Relaxed structures from a DFT study of Sb substituting for Si at the coincidence interface of Si-terminated NiSi2(111) with N-terminated TiN(111)

They can include metastable forms and reference structures, such as a clean host or a free molecule. Learned potentials proposed many of the starting structures, and made any amorphous part.

A slab (N48Ni36SbSi71Ti36), relaxed in r2SCAN with the first 45 atoms held:
192
Lattice="9.52 3.2978 0 -7.616 6.5957 0 0 0 37.05" pbc="T T F"
Ti 0.306 1.656 12.431
Ti 2.287 3.661 12.417
Ti -0.454 4.377 12.404
Ti -3.348 4.911 12.533
Ti 3.202 8.759 12.548
Ti -2.504 2.222 12.554
Ti 5.094 3.204 12.62
Ti 4.212 5.913 12.556
Ti 1.45 6.527 12.563
Ti -1.447 7.036 12.591
Ti -4.405 7.54 12.559
Ti 0.417 9.352 12.62
N 1.895 2.041 13.598
N -0.888 2.814 13.59
N 1.159 4.834 13.589
N 6.697 3.858 13.659
N -1.688 5.34 13.724
N 0.177 7.631 13.656
N -2.803 8.081 13.655
N 0.099 0.089 13.759
N -3.789 3.319 13.809
N 3.753 4.257 13.755
N -4.71 5.871 13.808
N 3.059 7.093 13.819
Si -4.98 4.329 14.694
Si 1.004 1.163 14.906
Si -1.187 4.036 14.895
Si 2.369 4.491 14.895
Si 6.536 4.207 15.338
Si 0.58 7.601 15.334
Si -3.011 7.752 15.336
Ni -3.132 3.182 15.876
Ni -4.908 6.486 15.88
Ni 2.627 6.594 15.879
Ni 0.74 3.223 16.095
Ni 8.427 3.162 16.114
Ni 4.562 3.312 16.117
Ni -1.251 6.493 16.138
Si -1.142 2.089 16.631
Si 2.664 2.154 16.641
Si 0.696 5.419 16.644
Si -3.08 5.336 16.718
Si 4.481 5.473 16.72
Si -1.163 8.72 16.693
Si 2.723 8.744 16.725
N 1.996 2.124 6.501
N -0.874 2.677 6.5
N -3.728 3.229 6.519
N 6.744 3.774 6.528
N 3.9 4.328 6.516
N 1.041 4.886 6.5
N -1.82 5.434 6.512
N -4.672 5.974 6.518
N 2.944 7.082 6.52
N 0.085 7.636 6.527
N -2.762 8.175 6.526
N 1.986 9.821 6.516
Ti -1.184 1.028 7.331
Ti 3.579 2.681 7.33
Ti 0.72 3.23 7.298
Ti -2.134 3.782 7.318
Ti -4.992 4.329 7.335
Ti 5.485 4.878 7.343
Ti 2.627 5.426 7.323
Ti -0.233 5.98 7.326
Ti -3.09 6.533 7.337
Ti -5.947 7.078 7.322
Ti 1.67 8.173 7.343
Ti -1.184 8.726 7.362
N 0.393 1.575 8.839
N 2.318 3.772 8.839
N -0.547 4.34 8.835
N 5.162 3.218 8.886
N -3.403 4.881 8.879
N -6.265 5.43 8.883
N 7.048 5.429 8.867
N 4.211 5.973 8.883
N 1.366 6.543 8.866
N -1.489 7.083 8.881
N -4.349 7.61 8.866
N 0.394 9.285 8.886
Ti 1.992 2.111 9.978
Ti -0.881 2.685 9.974
Ti 3.898 4.327 10.013
Ti 1.054 4.89 9.973
Ti -1.818 5.434 9.998
Ti -4.674 5.966 10.036
Ti -7.534 6.525 10.014
Ti 5.786 6.53 10.035
Ti 2.951 7.086 10.043
Ti 6.732 3.783 10.067
Ti 0.102 7.642 10.061
Ti -2.767 8.16 10.06
N 0.719 3.228 11.178
N -2.138 3.797 11.239
N 2.64 5.42 11.249
N -5.958 7.066 11.249
N 3.586 2.629 11.268
N -4.992 4.328 11.297
N 8.289 4.347 11.269
N 5.463 4.866 11.301
N -0.192 6.013 11.259
N -3.068 6.52 11.29
N 1.669 8.198 11.3
N -1.183 8.73 11.346
Si -3.102 3.208 18.187
Si -4.941 6.487 18.189
Si 2.654 6.559 18.191
Si 0.745 3.218 18.31
Si 8.415 3.228 18.323
Si 4.518 3.267 18.324
Si -1.183 6.473 18.339
Ni -1.198 2.138 19.038
Ni 2.655 2.069 19.039
Ni 0.777 5.446 19.038
Ni -1.162 8.726 19.02
Ni -3.086 5.377 19.086
Ni 4.527 5.46 19.087
Ni 2.688 8.723 19.1
Si 0.73 1.035 19.815
Si -1.147 4.325 19.802
Si 2.644 4.299 19.787
Si 6.438 4.332 19.806
Si -3.057 7.596 19.806
Si 0.753 7.632 19.805
Si -4.969 4.323 19.866
Si -1.17 2.133 21.378
Si 2.653 2.094 21.374
Si -3.076 5.407 21.395
Si 0.756 5.42 21.366
Si 4.555 5.438 21.392
Si -1.158 8.728 21.366
Si 2.654 8.724 21.408
Ni -1.144 4.337 22.126
Ni 2.658 4.286 22.1
Ni 6.457 4.331 22.135
Ni -3.043 7.61 22.131
Ni 0.728 7.62 22.131
Ni 0.723 1.037 22.156
Ni -4.97 4.327 22.195
Si -3.036 3.224 22.933
Si 0.733 3.228 22.944
Si 4.582 3.22 22.914
Si 8.346 3.229 22.938
Si 2.633 6.496 22.873
Si -4.981 6.551 22.927
Si -1.161 6.5 22.961
Si 2.667 4.293 24.447
Si -4.974 4.348 24.496
Si -1.156 4.275 24.545
Si 6.539 4.363 24.547
Si -3.047 7.622 24.476
Si 0.716 7.583 24.472
Si 0.643 1.087 24.593
Ni 2.622 6.472 25.137
Ni 8.336 3.133 25.215
Ni 4.598 3.217 25.196
Ni -3.087 3.264 25.199
Ni 0.781 3.288 25.23
Ni -4.965 6.581 25.203
Ni -1.183 6.505 25.274
Si 4.551 5.425 25.933
Si 2.665 8.682 25.882
Si 2.661 2.171 26
Si -3.106 5.431 26.061
Si 0.725 5.435 26.073
Si -1.166 8.71 26.085
Ni -1.117 2.064 26.553
Si -3 3.204 27.523
Si 2.6 6.457 27.509
Si 0.67 3.196 27.599
Si 8.413 3.201 27.573
Si 4.57 3.256 27.554
Si -5.006 6.612 27.592
Si -1.194 6.573 27.655
Ni 4.549 5.475 28.143
Ni 2.708 8.576 28.071
Ni 2.694 2.27 28.237
Ni -3.113 5.418 28.34
Ni 0.696 5.434 28.384
Ni -1.174 8.775 28.404
Ni 0.621 1.031 28.728
Si -1.281 2.107 28.995
Si 0.807 7.697 29.143
Si 2.656 4.427 29.166
Si -1.219 4.474 29.165
Si -3.134 7.622 29.154
Si -4.976 4.313 29.27
Si 6.155 4.295 29.369
Si 2.655 9.066 30.288
Si 4.387 5.449 30.553
Sb 2.302 1.591 30.69

A slab (N48Ni36SbSi71Ti36), relaxed in r2SCAN with the first 45 atoms held:
192
Lattice="9.52 3.2978 0 -7.616 6.5957 0 0 0 37.05" pbc="T T F"
Ti 0.306 1.656 12.431
Ti 2.287 3.661 12.417
Ti -0.454 4.377 12.404
Ti -3.348 4.911 12.533
Ti 3.202 8.759 12.548
Ti -2.504 2.222 12.554
Ti 5.094 3.204 12.62
Ti 4.212 5.913 12.556
Ti 1.45 6.527 12.563
Ti -1.447 7.036 12.591
Ti -4.405 7.54 12.559
Ti 0.417 9.352 12.62
N 1.895 2.041 13.598
N -0.888 2.814 13.59
N 1.159 4.834 13.589
N 6.697 3.858 13.659
N -1.688 5.34 13.724
N 0.177 7.631 13.656
N -2.803 8.081 13.655
N 0.099 0.089 13.759
N -3.789 3.319 13.809
N 3.753 4.257 13.755
N -4.71 5.871 13.808
N 3.059 7.093 13.819
Si -4.98 4.329 14.694
Si 1.004 1.163 14.906
Si -1.187 4.036 14.895
Si 2.369 4.491 14.895
Si 6.536 4.207 15.338
Si 0.58 7.601 15.334
Si -3.011 7.752 15.336
Ni -3.132 3.182 15.876
Ni -4.908 6.486 15.88
Ni 2.627 6.594 15.879
Ni 0.74 3.223 16.095
Ni 8.427 3.162 16.114
Ni 4.562 3.312 16.117
Ni -1.251 6.493 16.138
Si -1.142 2.089 16.631
Si 2.664 2.154 16.641
Si 0.696 5.419 16.644
Si -3.08 5.336 16.718
Si 4.481 5.473 16.72
Si -1.163 8.72 16.693
Si 2.723 8.744 16.725
N 1.996 2.124 6.501
N -0.874 2.677 6.5
N -3.728 3.229 6.519
N 6.744 3.774 6.528
N 3.9 4.328 6.516
N 1.041 4.886 6.5
N -1.82 5.434 6.512
N -4.672 5.974 6.518
N 2.944 7.082 6.52
N 0.085 7.636 6.526
N -2.762 8.175 6.526
N 1.986 9.821 6.516
Ti -1.184 1.028 7.331
Ti 3.579 2.681 7.33
Ti 0.72 3.23 7.297
Ti -2.134 3.782 7.318
Ti -4.991 4.329 7.335
Ti 5.485 4.878 7.342
Ti 2.627 5.426 7.322
Ti -0.233 5.98 7.326
Ti -3.09 6.533 7.337
Ti -5.947 7.078 7.322
Ti 1.67 8.173 7.342
Ti -1.183 8.726 7.362
N 0.393 1.575 8.839
N 2.318 3.772 8.839
N -0.547 4.34 8.835
N 5.162 3.218 8.886
N -3.403 4.881 8.879
N -6.265 5.43 8.883
N 7.048 5.429 8.867
N 4.211 5.973 8.883
N 1.366 6.543 8.866
N -1.489 7.083 8.881
N -4.349 7.61 8.865
N 0.394 9.285 8.886
Ti 1.992 2.111 9.978
Ti -0.881 2.685 9.973
Ti 3.898 4.327 10.013
Ti 1.054 4.89 9.973
Ti -1.817 5.434 9.998
Ti -4.673 5.966 10.036
Ti -7.534 6.525 10.014
Ti 5.786 6.53 10.035
Ti 2.951 7.086 10.043
Ti 6.732 3.783 10.067
Ti 0.102 7.642 10.062
Ti -2.766 8.159 10.06
N 0.719 3.228 11.178
N -2.138 3.797 11.239
N 2.64 5.42 11.249
N -5.958 7.066 11.249
N 3.586 2.629 11.268
N -4.992 4.328 11.297
N 8.289 4.347 11.269
N 5.463 4.866 11.301
N -0.192 6.013 11.258
N -3.068 6.52 11.29
N 1.669 8.198 11.3
N -1.183 8.73 11.346
Si -3.105 3.208 18.187
Si -4.945 6.488 18.189
Si 2.651 6.559 18.191
Si 0.744 3.219 18.308
Si 8.411 3.227 18.323
Si 4.515 3.267 18.325
Si -1.188 6.472 18.339
Ni -1.199 2.139 19.033
Ni 2.653 2.072 19.042
Ni 0.772 5.446 19.038
Ni -1.167 8.724 19.022
Ni -3.092 5.377 19.087
Ni 4.522 5.459 19.085
Ni 2.683 8.723 19.101
Si 0.727 1.036 19.812
Si -1.152 4.325 19.801
Si 2.639 4.302 19.789
Si 6.437 4.333 19.799
Si -3.062 7.595 19.809
Si 0.748 7.63 19.808
Si -4.975 4.321 19.865
Si -1.169 2.135 21.372
Si 2.648 2.095 21.377
Si -3.087 5.403 21.397
Si 0.747 5.418 21.368
Si 4.551 5.435 21.391
Si -1.163 8.724 21.367
Si 2.647 8.719 21.408
Ni -1.156 4.334 22.126
Ni 2.649 4.292 22.106
Ni 6.463 4.332 22.121
Ni -3.052 7.606 22.136
Ni 0.721 7.615 22.135
Ni 0.721 1.034 22.152
Ni -4.979 4.318 22.194
Si -3.046 3.22 22.937
Si 0.723 3.225 22.935
Si 4.583 3.227 22.891
Si 8.346 3.226 22.936
Si -4.99 6.54 22.926
Si 2.626 6.5 22.892
Si -1.168 6.495 22.965
Si 2.663 4.302 24.45
Si -4.988 4.341 24.501
Si 6.548 4.37 24.535
Si -3.057 7.619 24.478
Si 0.706 7.581 24.478
Si 0.642 1.082 24.587
Si -1.17 4.271 24.55
Ni 8.342 3.132 25.21
Ni 4.616 3.233 25.158
Ni -3.103 3.263 25.207
Ni 0.769 3.285 25.216
Ni 2.613 6.487 25.165
Ni -4.979 6.56 25.204
Ni -1.195 6.502 25.28
Si 2.674 2.169 25.92
Si 2.657 8.689 25.935
Si 4.54 5.425 25.951
Si -3.117 5.429 26.071
Si 0.72 5.426 26.075
Si -1.164 8.712 26.067
Ni -1.141 2.061 26.541
Si -3.015 3.188 27.531
Si 4.581 3.246 27.515
Si 2.591 6.441 27.539
Si 0.658 3.163 27.592
Si 8.404 3.202 27.564
Si -5.019 6.596 27.612
Si -1.211 6.556 27.66
Ni 2.71 2.25 28.12
Ni 2.676 8.575 28.134
Ni 4.529 5.439 28.172
Ni -3.125 5.416 28.355
Ni 0.691 5.391 28.381
Ni -1.184 8.76 28.382
Ni 0.676 1.063 28.799
Si -1.281 2.082 28.989
Si 0.756 7.646 29.088
Si 2.622 4.339 29.25
Si -1.227 4.451 29.161
Si -3.15 7.648 29.175
Si 4.548 7.579 29.233
Si 6.157 4.254 29.379
Si 2.394 1.89 30.348
Si 4.402 5.41 30.569
Sb 2.63 9.068 30.622
